[HSE06 (relaxed in HSE06)] N on O's site in amorphous In-Ga-Zn oxide (In:Ga:Zn = 3:1:1), at an O site originally bonded to In at 2.12 Å, In at 2.24 Å, In at 2.34 Å, In at 2.37 Å, Fermi level at the conduction band minimum, against ½N2 and ½O2 (remark: a learned potential made the glass; not checked against measurements, and a related check on crystals missed; one site in one model): defect formation energy E^f[X^q] for q = 0 = 4.84 eV, defect formation energy E^f[X^q] for q = -1 = 4.07 eV
[r2SCAN with semicore states] amorphous InGaZnO4 of low density (4.75 g/cm³), O atom (bonded to 1 In and 2 Ga at 1.83 to 2.04 Å), defect-free, quenched sample 6 (remark: such values missed their lab check; a learned potential made the glass): electric quadrupole coupling constant C_Q of the O-17 nucleus = 5.55 MHz